We ran r²SCAN on InZr2 [P6_3/mmc, hexagonal] and found that its DOS near EF (about ±0.4 eV) is 0.968 states/eV per atom. When the (110) surface of Ti2Pt2GaSb [I-42d] (4.3 Å film) is calculated with GGA-PBEsol, the WF is 4.25 eV.